First-principles data

Calculations on a two-dimensional (2D) nanosheet of orthorhombic tungsten(IV) telluride [Pmn2₁] (number of layers: 3) with PBE+D3(BJ) yield a density of states within about 0.2 eV of the Fermi level of 0.204 states/eV per atom.
With DFT (PBEsol), we obtain for tetragonal BaFe₂PAs [I4mm] a volume of 18 Å³ per atom.
With MACE-MPA-0 (machine-learned potential), we obtain for arsenic on the selenium site (As_Se) in hexagonal HfSSe [P6̄m2] (substituted fraction x = 1/8) (remark: doubtful: it includes the strain energy of another functional's geometry) a substitution energy of 2.3 eV.
With DFT-LDA, we obtain for a neutral nitrogen monovacancy (V_N) in rhombohedral lithium nitrate [R3̄c] (vs. pure elements, 40 atoms/cell) (remark: doubtful: it includes the strain energy of another functional's geometry) a formation energy of 3.6 eV.